| compound | space group | case | method | work function [eV] | observed |
|---|---|---|---|---|---|
| Mo₃N₂ (101̄1) surface | R3̄m | - | DFT-r2SCAN | 4.50 | - |
| NTaZr (001) surface | P4/nmm | - | DFT-r2SCAN | 1.98 | - |
| fcc Ir | Fm-3m | (211) surface | r²SCAN+rVV10 | 5.37 | Ir (fcc (A1), Fm-3m): work function = 5.4 eV |
| Cu₂Lu₂Sn (111) surface | P4/mbm | - | DFT-r2SCAN | 3.66 | - |